We ran r2SCAN on In₂Ti₆N₇ in P6₃/mmc, hexagonal and found that its net magnetic moment μ is 0.00 μB per atom.
We ran r2SCAN on MgPd2Al2 in P4/mbm and found that its net magnetic moment μ is 0.00 μB per atom.
We ran r2SCAN on Zr5Sn4O15 in P-1 and found that its net magnetic moment μ is 0.00 μB per atom.
We ran r2SCAN on Fe₆CoAu₂ in I4/mmm, tetragonal and found that its net magnetic moment μ is 2.08 μB per atom.
When Na2Ti2Ge2O in I4/mmm is calculated with r2SCAN, the net magnetic moment μ is 0.00 μB per atom.
When MnCo2Ir5 in Amm2 is calculated with r2SCAN, the net magnetic moment μ is 0.00 μB per atom.
When OsIr in P3̄m1, trigonal is calculated with r2SCAN, the net magnetic moment μ is 0.00 μB per atom.
We ran r2SCAN+rVV10 on NdOI in P4/nmm, tetragonal (remark: 4f moments left out) and found that its net magnetic moment μ is 0.00 μB per atom.
When Mg₂Cd₁₅Al₂Si₆O₃₂ in P1̄, triclinic is calculated with r2SCAN, the net magnetic moment μ is 0.00 μB per atom.
We ran r2SCAN+rVV10 on anti-CdCl2-type Cs2O in R-3m and found that its net magnetic moment μ is 0.00 μB per atom.
When W₂GeSi₃ in P4/nmm, tetragonal is calculated with r2SCAN, the net magnetic moment μ is 0.00 μB per atom.
When MgSi2O5 in Pbam is calculated with r2SCAN, the net magnetic moment μ is 0.00 μB per atom.
When LiMgAlSi₃As₆ in P2₁, monoclinic is calculated with r2SCAN, the net magnetic moment μ is 0.00 μB per atom.
We ran r2SCAN0 on CaMg7WO4(SO4)7 in P1 and found that its net magnetic moment μ is 0.00 μB per atom.
We ran HSE06 on LaAc₃O₄Te₂ in C2/m, monoclinic and found that its net magnetic moment μ is 0.00 μB per atom.
When Mn₅Fe₂ in C2/c, monoclinic is calculated with r2SCAN, the net magnetic moment μ is 0.00 μB per atom.
We ran HSE06 on NaAgGa₂O₄ in P3̄m1, trigonal and found that its net magnetic moment μ is 0.00 μB per atom.
We ran HSE06 on ScZnPO in R-3m and found that its net magnetic moment μ is 0.00 μB per atom.
We ran r2SCAN+rVV10 on CdGaBr₃ in Pnma, orthorhombic and found that its net magnetic moment μ is 0.00 μB per atom.
When BaAc₂Al₂TiO₉ in P6₃/mmc, hexagonal is calculated with r2SCAN, the net magnetic moment μ is 0.00 μB per atom.
When ScBO in P3̄m1, trigonal is calculated with r2SCAN, the net magnetic moment μ is 0.00 μB per atom.
We ran r2SCAN on tetragonal silicon disulfide in I4̄2d, tetragonal and found that its net magnetic moment μ is 0.00 μB per atom.
We ran vdW-DF-cx on rhombohedral germanium selenide and found that its net magnetic moment μ is 0.00 μB per atom.
We ran HSE06 on strontium metatantalate (SrTa₂O₆) in Fm3̄m, cubic and found that its net magnetic moment μ is 0.00 μB per atom.